Calculated properties

Within r2SCAN, cubic ZnSe is found to have an on-site force constant of Se (in any direction) of 8.8 eV/Å².